Simulation summary

α-cristobalite SiO2(101) slab terminated by 4.9 single Si–OH groups per nm² of surface, etch step (*O)3SiH + HF(g) → (*O)3SiF + H2(g) (HF replacing H), 1.63 nm² surface cell / r2SCAN+rVV10 / calculated energy gap Eg of the thin slab with its surface states prior to the reaction: 6.71 eV / calculated thin-slab band gap including surface states at the transition state: 6.66 eV / calculated Eg (thin slab with surface states, after the step, any gaseous product desorbed): 6.56 eV